First-principles data

CuHg2GaSe4 (space group I-42m)
functional: hybrid DFT (HSE06)
calculated VBM–CBM gap: 0.45 eV

Ag<sub>4</sub>Cu<sub>4</sub>Al<sub>8</sub>Te<sub>15</sub>Se (space group P1, no. 1)
functional: HSEsol
calculated VBM–CBM gap: 2.07 eV

hexagonal Bi<sub>2</sub>Ge<sub>2</sub>Te<sub>5</sub> (space group P-3m1, no. 164)
functional: hybrid DFT (HSE06)
remark: without spin-orbit coupling
calculated VBM–CBM gap: 0.91 eV

CaCu<sub>2</sub>S<sub>2</sub> (space group P-3m1, no. 164)
functional: r²SCANh
calculated VBM–CBM gap: 2.34 eV